Calculated properties

| Crystal | System | Functional | Remark | Relative energy E_rel (zero at the mean of the two neighboring charge states, positive for a never-stable form) [eV] |
|---|---|---|---|---|
| melt-quenched amorphous InGaZnO4 (quench rate 3 K/ps) | O vacancy holding one H (charge 0; as H on metal; the missing O was bonded to 2 In, 1 Ga and 1 Zn; nearest metals Zn at 1.9 Å, Ga at 1.9 Å, In at 2.0 Å, In at 2.4 Å and Zn at 3.2 Å) | HSE06 hybrid DFT | not checked against measurements; a learned potential made the glass; it may ionize in a larger cell | 0.65 |